1. otherwise clean GaN(112̄0) surface, reaction NH3(g) + H* → NH2* + H2(g) (exchange with a surface group; the molecule's H atom bonds to the surface group's H atom, and the rest of the molecule stays on the surface) at a surface Ga atom, surface supercell of 1.14 nm²: ωB97M-V//r²SCAN+rVV10 (remark: not checked against measurements; a higher saddle may lie on the way; the barrier may be largely the molecule's release from another site; the saddle covers only a later part of the step; the saddle covers only part of the step) reverse barrier height with respect to the products in their adsorbed state 0.13 eV